Calculated properties

Calculations on Cu6Ag2PtIr (#6) with DFT-PBEsol (remark: doubtful) yield an energy relative to the composition-weighted average of PtAgCu3 and IrAgCu3 in their R3m forms of 3.176 meV atom⁻¹.